Calculated properties

We ran HSE on a Fe_Mg center in MgO (charge +2, spin 2, about D4h symmetry, nucleus: Fe with 6 O at 1.90 to 2.09 Å, part of the defect and with the most spin) (remark: transition-metal guests' couplings missed their lab check; the orbital term is left out, and may be large) and found that its principal component of the ⁵⁷Fe hyperfine tensor (smallest in absolute value) is -9.62 MHz, its principal component of the ⁵⁷Fe hyperfine tensor (second largest in magnitude) is -19.1 MHz, its largest-magnitude principal component of A(⁵⁷Fe) is -19.1 MHz and its ⁵⁷Fe Fermi contact hyperfine term due to core spin polarization is -31.4 MHz. We ran HSE on the Fe_Ga-Li_i complex in beta-Ga2O3 (charge +1, spin 5/2, on the Ga site with 6 O at a mean 2.00 Å, about C1 symmetry, nucleus: Fe with 6 O at 1.94 to 2.15 Å, part of the defect and with the most spin) (remark: transition-metal guests' couplings missed their lab check; the orbital term is left out, and may be large) and found that its principal component of the ⁵⁷Fe hyperfine tensor (smallest in absolute value) is -20.6 MHz, its principal component of the ⁵⁷Fe hyperfine tensor (second largest in magnitude) is -20.9 MHz, its largest-magnitude principal component of A(⁵⁷Fe) is -20.9 MHz and its ⁵⁷Fe Fermi contact hyperfine term due to core spin polarization is -30.1 MHz. We ran HSE on a Fe_Si center in β-SiC (3C polytype, charge -1, spin 5/2, about Td symmetry, nucleus: Fe with 4 C at 2.00 to 2.01 Å, part of the defect and with the most spin) (remark: transition-metal guests' couplings missed their lab check; the orbital term is left out, and may be large) and found that its principal component of the ⁵⁷Fe hyperfine tensor (smallest in absolute value) is -10.6 MHz, its principal component of the ⁵⁷Fe hyperfine tensor (second largest in magnitude) is -10.6 MHz, its largest-magnitude principal component of A(⁵⁷Fe) is -10.6 MHz and its ⁵⁷Fe Fermi contact hyperfine term due to core spin polarization is -25.0 MHz.